Simulation summary

## otherwise bare Si(001)-(2×1) strained +1.5% in plane, reaction PH2* → PH* + H* (decomposition of an adsorbed fragment; the group's H moves to a surface Si atom that is two bonds from its site, and its P atom bonds to a surface Si atom that is bonded to its site) at the two atoms of one dimer (Si-PH2 and Si-H), in-plane supercell area 2.44 nm²
transition-state theory on HSE06-D3(BJ)//r2SCAN+rVV10 results
remark: r2SCAN+rVV10 missed its lab check on barriers; a bare dimer is flat rather than buckled in some state; a spin crossing wasn't calculated; on this stretched face a flat dimer may be lower
log10 k (k in s⁻¹) at 400 °C: 5.5
log10 k (k in s⁻¹) at 600 °C: 7.1
log10 k (k in s⁻¹) at 800 °C: 8.1
log10 k (k in s⁻¹) at 1000 °C: 8.8